DFT results

r²SCAN gives Ni₆CoFe₂Y₃ [R-3m] a principal component of the electric field gradient at the nickel site of -2.00 ×10²¹ V/m², an asymmetry parameter η of the Ni EFG tensor of 0.26, a magnitude of e²qQ/h at the Ni site of 7.81 MHz and a maximum nickel nuclear quadrupole resonance (NQR) frequency of 3.95 MHz.
HSE06+SOC predicts that p-type transport in Mg₂CaSr₃Ba₂Si₄O₁₆ [Pm] has a maximum S²σ/τ at 600 K of 28 ×10¹⁰ W/(m K² s) and a maximum S²σ/τ at 900 K of 32 ×10¹⁰ W/(m K² s).